(10-10)-oriented hexagonal TaMnGe surface in P-62m, 5.6 Å thin film; DFT (PBEsol); mean density of states in a window of roughly ±0.2 eV centred on E_F 0.780 states/eV per atom; electron spin polarization in an energy window around E_F -3.24 %; maximum local spin moment 2.461 Bohr magnetons
Sr4SnP in P4/mmm, (101) surface, 8.7 Å film; DFT (PBEsol); mean density of states in a window of roughly ±0.2 eV centred on E_F 0.583 states/eV per atom
Mg5HfAu6 in C2/m, (100) surface, 20.9 Å film; r2SCAN meta-GGA; mean density of states in a window of roughly ±0.2 eV centred on E_F 0.365 states/eV per atom
rhombohedral Zr5C4 in R-3m; r2SCAN meta-GGA; mean density of states in a window of roughly ±0.2 eV centred on E_F 0.405 states/eV per atom
(0001)-oriented rhombohedral Ti3Mo2 surface in R-3m, 9.1 Å thin film; N12; mean density of states in a window of roughly ±0.2 eV centred on E_F 1.387 states/eV per atom
(11-20)-oriented trigonal PdNiIn3 surface in P-3m1, 8.9 Å thin film; r2SCAN meta-GGA; mean density of states in a window of roughly ±0.2 eV centred on E_F 0.406 states/eV per atom
cubic MnIr3 in Pm-3m; WC; mean density of states in a window of roughly ±0.2 eV centred on E_F 0.949 states/eV per atom; average band velocity magnitude at E_F 4.216 10⁵ m/s; electron spin polarization in an energy window around E_F 49.20 %; maximum local spin moment 2.451 Bohr magnetons
(0 1 0)-oriented monoclinic MoRuNi surface in P2_1/m, 10.6 Å thin film; DFT (PBEsol); mean density of states in a window of roughly ±0.2 eV centred on E_F 1.080 states/eV per atom
(11-20)-oriented trigonal Pt3Pd2Zn4 surface in P-3m1, 6.4 Å thin film; r2SCAN+D3(BJ)-ATM; mean density of states in a window of roughly ±0.2 eV centred on E_F 0.338 states/eV per atom
(1 0 0)-oriented tetragonal Hf5NbIn2 surface in I4/mmm, 6.5 Å thin film; HSE06 hybrid DFT; mean density of states in a window of roughly ±0.2 eV centred on E_F 0.767 states/eV per atom
(0 1 0)-oriented orthorhombic Hf5C4N surface in Immm, 9.2 Å thin film; HSE06 hybrid DFT; mean density of states in a window of roughly ±0.2 eV centred on E_F 0.150 states/eV per atom
monoclinic Ta2ReS5Se in Cm; r2SCAN+rVV10; mean density of states in a window of roughly ±0.2 eV centred on E_F 0.365 states/eV per atom
Z phase (NbCrN); DFT-LDA; mean density of states in a window of roughly ±0.2 eV centred on E_F 0.388 states/eV per atom
(1 1 0)-oriented tetragonal Sc3Pd2 surface in P4/mmm, 6.9 Å thin film; r2SCAN meta-GGA; mean density of states in a window of roughly ±0.2 eV centred on E_F 0.982 states/eV per atom
Zr2NbIn, thin film exposing the (110) face, ≈12-Å-thick layer; HSE06 hybrid DFT; mean density of states in a window of roughly ±0.2 eV centred on E_F 0.842 states/eV per atom
(11-20)-oriented rhombohedral Sc4Pd2AuIn surface in R-3m, 11.8 Å thin film; r2SCAN meta-GGA; mean density of states in a window of roughly ±0.2 eV centred on E_F 0.684 states/eV per atom
(1 0 0)-oriented tetragonal LaZn3Si surface in I4mm, 8.3 Å thin film; DFT (PBEsol); mean density of states in a window of roughly ±0.2 eV centred on E_F 0.618 states/eV per atom
monoclinic NbW2S5Te in Cm, nanosheet, 1-layer-thick film; r2SCAN meta-GGA; mean density of states in a window of roughly ±0.2 eV centred on E_F 0.330 states/eV per atom
(1 1 0)-oriented L10 FeNi surface in P4/mmm, 8.7 Å thin film; r2SCAN meta-GGA; mean density of states in a window of roughly ±0.2 eV centred on E_F 0.750 states/eV per atom; electron spin polarization in an energy window around E_F -61.19 %; maximum local spin moment 3.141 Bohr magnetons
cubic CuZnBi in F-43m; r2SCAN meta-GGA; mean density of states in a window of roughly ±0.2 eV centred on E_F 0.305 states/eV per atom; average band velocity magnitude at E_F 10.66 10⁵ m/s
(0 0 1)-oriented monoclinic In5Sn2 surface in C2/m, 14.7 Å thin film; DFT (PBEsol) (remark: doubtful); mean density of states in a window of roughly ±0.2 eV centred on E_F 0.500 states/eV per atom
(1 0 0)-oriented tetragonal uranium disilicide surface in I4_1/amd, 3.8 Å thin film; HSEsol; mean density of states in a window of roughly ±0.2 eV centred on E_F 0.723 states/eV per atom
(11-20)-oriented trigonal Ce2O2S surface in P-3m1, 7.8 Å thin film; DFT (PBEsol); mean density of states in a window of roughly ±0.2 eV centred on E_F 2.431 states/eV per atom; electron spin polarization in an energy window around E_F 88.25 %; maximum local spin moment 0.783 Bohr magnetons
Sr2TcO4, thin film exposing the (001) face, thickness of about 13 Å, with substitution of the outermost Sr by Pb; DFT-LDA; mean density of states in a window of roughly ±0.2 eV centred on E_F 0.358 states/eV per atom
WMoSi2 in P4mm, (110) surface, 13.4 Å film; MS-PBEl; mean density of states in a window of roughly ±0.2 eV centred on E_F 0.429 states/eV per atom
Au4Ag3Sn2 in C2/m; DFT-LDA; mean density of states in a window of roughly ±0.2 eV centred on E_F 0.245 states/eV per atom
(1 0 0)-oriented tetragonal YScAs surface in P4/nmm, 6.1 Å thin film; DFT (PBEsol); mean density of states in a window of roughly ±0.2 eV centred on E_F 1.338 states/eV per atom
(1 0 1)-oriented tetragonal PdZnIn4 surface in P4/mmm, 3.7 Å thin film; r2SCAN meta-GGA (remark: doubtful); mean density of states in a window of roughly ±0.2 eV centred on E_F 0.416 states/eV per atom
tetragonal CaLaCo4Ge4 in P4/mmm; r2SCAN+rVV10; mean density of states in a window of roughly ±0.2 eV centred on E_F 0.599 states/eV per atom
Mg2Sc2Ir4B in I4/mmm, (101) surface, 9.4 Å film; HSE12s; mean density of states in a window of roughly ±0.2 eV centred on E_F 0.292 states/eV per atom
SrCa2Al, thin film exposing the (110) face, approximately 8 Å thick, indexed in the unit cell of the ordered structure; PBEsol+D3; mean density of states in a window of roughly ±0.2 eV centred on E_F 0.946 states/eV per atom
(1 1 0)-oriented tetragonal Zr4VCN4 surface in I4mm, 6.8 Å thin film; HSE06 hybrid DFT; mean density of states in a window of roughly ±0.2 eV centred on E_F 0.163 states/eV per atom; electron spin polarization in an energy window around E_F -18.23 %; maximum local spin moment 1.498 Bohr magnetons